| Formula | System | Theory | Remark | Oxygen-17 quadrupolar coupling C_Q [MHz] | Quadrupole asymmetry parameter η |
|---|---|---|---|---|---|
| amorphous indium gallium zinc oxide with an atomic ratio of In:Ga:Zn = 2:1:2 | O atom (bonded to 2 In and 1 Zn; to 2 In, 1 Ga and 1 Zn without the defect; 2.26 Å from the defect) at an O vacancy (charge +2; the missing O was bonded to 3 In; nearest metals In at 2.3 Å, In at 2.4 Å, In at 2.5 Å, Zn at 3.2 Å and In at 3.4 Å) | DFT-r2SCAN | such values missed their lab check; a learned potential made the glass; includes a lasting rearrangement of the glass | 5.69 | 0.33 |